formula & space group & system & method & remark & result \\
\hline
baddeleyite-type HfO$_2$ & - & Nb-for-Hf substitution complexed with an In-for-Hf substitution, minimum-energy configuration at every charge state & HSEsol & the supercell may bias an open shell's anisotropy; not checked against measurements & change in formation energy per unit tensile biaxial strain in the (001) plane for charge state +1 with the Fermi level at the valence band maximum 43 meV/%; formation energy change per unit tensile strain under [100] uniaxial stress, q = +1, E$_F$ at the valence band maximum 30 meV/% \\
monoclinic ZrO$_2$ & P2$_1$/c & La-for-Zr substitution complexed with a Cl-for-O substitution, minimum-energy configuration at every charge state & DD-r²SCAN & the supercell may bias an open shell's anisotropy; unreliable, as a carrier is only weakly bound; not checked against measurements & change in formation energy per unit tensile biaxial strain in the (001) plane for charge state -1 with the Fermi level at the valence band maximum -494 meV/%; formation energy change per unit tensile strain under [100] uniaxial stress, q = -1, E$_F$ at the valence band maximum -115 meV/% \\